Task: estimate the r2SCAN on r2SCAN+rVV10 geometries result for a Xe atom (no bond to the surface) of reacted XeF2 (split into Xe (with no bond to the surface) and 2 × F (on Ti)) on bare anatase TiO2(101) (coverage 0.86 per nm²) (remark: other products may be lower).
Answer: Bader atomic charge q(Xe) in the electronic ground state 0.02 e, final-state Bader charge of Xe, including the core-hole charge 0.98 e and increase in the adsorbate's Bader electron population with the core hole (an overestimate of the charge transfer) 0.11